{"formula": "Na7Ti16O32", "sg": "No. 6", "xc": "DFT-r2SCAN", "bulk modulus B [GPa]": 156}
{"formula": "Zr3Co8Cu", "sg": "No. 160", "xc": "DFT-r2SCAN", "formation energy [eV/atom]": -0.2}